DFT results

formula & space group & theory & electron mass (in the ab plane) [m_e] & electron mass (along c) [m_e] \\
\hline
Sr₂SF₂ & P-3m1 & r²SCAN & 0.65 & 0.43 \\